Computed values

BiTaN2S in P-6m2
functional: PET-MAD-S 1.6 (machine-learned potential)
elastic constant C44: 24.75 GPa
Poisson's ratio (Hill average): 0.423

ordered Ga$_{0.5}$Al$_{0.5}$N in P3m1, neutral point defect Va$_{\mathrm{N}}$ (next to 3 Al and 1 Ga), 36 atoms per supercell
functional: DFT (PBEsol)
mean outward shift of the defect site's first shell of neighbours: -0.022 Å
largest shift of a host atom: 0.084 Å